Computed values

Q: What does RPBE give for Mn diffusion along the coincidence interface of Cu(111) with Ta-terminated WC-type TaN(0001) (matched at 4:3 surface cells, rotated by 30°, TaN strained by -0.6% and -0.6%) (remark: the same calculation in r2SCAN missed its lab check; an idealized interface)?
A: The segregation energy, E_seg, with respect to the most stable bulk site in Cu (negative for attraction) is -0.13 eV.

Q: What does r2SCAN meta-GGA give for diffusion of Mg along the Cu(111)–Ti(0001) coincidence boundary (4:3 surface unit cells, twist angle 30°, in-plane strain in Ti of -0.6% and -0.6%) (remark: this method missed its lab check; an idealized interface)?
A: The segregation energy, E_seg, with respect to the most stable bulk site in Cu (negative for attraction) is 0.00 eV.

Q: What does RPBE give for Co diffusion along the Σ5 (310)[001] symmetric tilt grain boundary in fcc Cu (remark: the same calculation in r2SCAN missed its lab check)?
A: The segregation energy, E_seg, with respect to the most stable bulk site in Cu (negative for attraction) is -0.02 eV.

Task: estimate the DFT (PBEsol) result for Cl diffusion along the coincidence interface of Cu(111) with Al-terminated wurtzite AlN(0001) (near-coincidence 13:9 cell, rotated through 13.9°, AlN layer under -2.2% and -2.2% in-plane strain) (remark: the same calculation in r2SCAN missed its lab check; an idealized interface).
Answer: segregation energy, E_seg, with respect to the most stable bulk site in Cu (negative for attraction) -1.59 eV

Q: What does RPBE give for Pd atom migration along the coincidence-matched Cu(111)/TiN(111) heterointerface with N-terminated TiN (near-coincidence 4:3 cell, rotated through 30°, TiN layer under -2.4% and -2.4% in-plane strain) (remark: the same calculation in r2SCAN missed its lab check; an idealized interface)?
A: The segregation energy, E_seg, with respect to the most stable bulk site in Cu (negative for attraction) is -0.03 eV.

Task: estimate the RPBE result for Cr diffusion along the coincidence interface of Cu(111) with β-Si3N4(0001) (near-coincidence 9:1 cell, rotated through 0°, Si3N4 layer under -0.3% and -0.3% in-plane strain) (remark: the same calculation in r2SCAN missed its lab check; an idealized interface).
Answer: segregation energy, E_seg, with respect to the most stable bulk site in Cu (negative for attraction) -0.59 eV

Task: estimate the r2SCAN+rVV10 result for O diffusion along the coherent interface of Cu(111) with two sheets of h-BN (near-coincidence 1:1 cell, rotated through 0°, BN layer under 0.7% and 0.7% in-plane strain) (remark: the same calculation in r2SCAN missed its lab check; an idealized interface).
Answer: segregation energy, E_seg, with respect to the most stable bulk site in Cu (negative for attraction) -2.00 eV

Q: What does DFT (PBEsol) give for diffusion of C along the Cu(111)–Mo(110) coincidence boundary (10:8 surface unit cells, twist angle 5.3°, in-plane strain in Mo of 0.3% and -1.7%) (remark: the same calculation in r2SCAN missed its lab check; an idealized interface)?
A: The segregation energy, E_seg, with respect to the most stable bulk site in Cu (negative for attraction) is -1.97 eV.

Task: estimate the DFT (PBEsol) result for Ag diffusion along the coincidence interface of Cu(111) with C-terminated 3C-SiC(-1-1-1) (near-coincidence 13:9 cell, rotated through 13.9°, SiC layer under -1.4% and -1.4% in-plane strain) (remark: the same calculation in r2SCAN missed its lab check; an idealized interface).
Answer: segregation energy, E_seg, with respect to the most stable bulk site in Cu (negative for attraction) -0.04 eV